[r²SCAN] hexagonal TaN (P-6m2), interstitial Cl atom (Clᵢ), Cl kicks out one N and occupies its site, HCl and H₂ partial pressures of 1 bar each, neglecting compound formation (remark: not checked against measurements; the small cell strains the interstitial, raising its energy): base-10 logarithm of the solid solubility of chlorine at 100 °C in atoms per matrix atom = -142.1, base-10 logarithm of the solid solubility of chlorine at 400 °C in atoms per matrix atom = -81.1, base-10 logarithm of the solid solubility of chlorine at 800 °C in atoms per matrix atom = -52.7